crystal	symmetry	method	result
C₂H₂N₁₀Rb₂	No. 14	r²SCAN+rVV10	mean Bader basin volume (Rb) 26.4 Å³; mean Bader basin volume (C) 5.2 Å³; mean Bader basin volume (N) 13.2 Å³; mean Bader basin volume (H) 3.4 Å³
P₂Rb₄S₆	No. 14	r²SCAN+rVV10	mean Bader basin volume (Rb) 28.4 Å³; mean Bader basin volume (P) 10.9 Å³; mean Bader basin volume (S) 35.2 Å³
SrCaRhP	Amm2	r²SCAN	mean Bader basin volume (Sr) 20.3 Å³; mean Bader basin volume (Ca) 15.4 Å³; mean Bader basin volume (Rh) 30.9 Å³; mean Bader basin volume (P) 30.3 Å³
Ag₂BaLa	No. 123	r²SCAN	mean Bader basin volume (Ba) 30.8 Å³; mean Bader basin volume (La) 24.7 Å³; mean Bader basin volume (Ag) 34.0 Å³
B₅Na₃O₁₀Sr	No. 2	r²SCAN	mean Bader basin volume (Na) 8.8 Å³; mean Bader basin volume (Sr) 16.7 Å³; mean Bader basin volume (B) 1.6 Å³; mean Bader basin volume (O) 17.0 Å³
AlHf₂Ti	No. 123	r²SCAN	mean Bader basin volume (Hf) 20.0 Å³; mean Bader basin volume (Ti) 14.3 Å³; mean Bader basin volume (Al) 21.6 Å³
La₃Pd₄Zn₂	No. 12	r²SCAN	mean Bader basin volume (La) 23.2 Å³; mean Bader basin volume (Pd) 23.4 Å³; mean Bader basin volume (Zn) 17.7 Å³
F₆K₄Zn	No. 167	r²SCAN	mean Bader basin volume (K) 19.1 Å³; mean Bader basin volume (Zn) 8.5 Å³; mean Bader basin volume (F) 15.7 Å³